Simulation summary

Within r2SCAN+D3(BJ), a 2D slab of HfPtSe₃Te [Pm, #6] (N = 2 layers) is found to have a cleavage energy of 0.43 J/m². Within PBE+D3(BJ), a sheet of W2S3Se [Pm] (3 layers) is found to have a cleavage energy of 0.59 J/m². Within PET-MAD-S 1.6+D3(BJ) (machine-learned potential), a 2D slab of SnPtS₄ [C2/m, #12] (N = 2 layers) is found to have a cleavage energy of 0.40 J/m². Within PET-MAD-S 1.6+D3(BJ) (machine-learned potential), a 2D slab of MgPb₃I₈ [P2/m, #10] (thickness 1 layer) is found to have a cleavage energy of 0.18 J/m². A sheet of 1T-HfS2 [P-3m1] (1 layer) was studied in r2SCAN+D3(BJ), where its cleavage energy equals 0.33 J/m². Within rev-vdW-DF2, a 2D slab of ordered Sn₀.₅Ge₀.₅Se₀.₅Te₀.₅ [Pmc2₁, #26] (thickness 1 layer) (remark: doubtful) is found to have a cleavage energy of 0.48 J/m². Within DFT-LDA, a 2D slab of ordered InTe₀.₅Se₀.₅ [R3m, #160] (thickness 1 layer) is found to have a cleavage energy of 0.18 J/m². A 2D slab of ordered Sn₀.₅Ge₀.₅Se [Pmc2₁, #26] (N = 2 layers) was studied in rev-vdW-DF2, where its cleavage energy equals 0.54 J/m². Within SevenNet-0+D3(BJ) (machine-learned potential), a 2D slab of MoSSe [C2/m, #12] (N = 2 layers) is found to have a cleavage energy of 0.49 J/m². A sheet of 2H-WTe2 [P63/mmc] (1 layer) was studied in DFT-LDA, where its cleavage energy equals 0.37 J/m². Within DFT-LDA, a 2D slab of MoSn₂S₆ [R-3, #148] (thickness 1 layer) (remark: doubtful: the cell's symmetry or starting geometry may have kept it from a lower structure) is found to have a cleavage energy of 0.34 J/m². Within r2SCAN+rVV10, a 2D slab of molybdic oxide-II [P2₁/m, #11] (N = 2 layers) is found to have a cleavage energy of 0.42 J/m².